DFT results

formula, symmetry, system, functional, volume per atom [Å³ per atom]
BaBPF10, P-62m, +1.5% biaxial strain in the (0001) plane, PET-OMAD-S (machine-learned potential), 15.0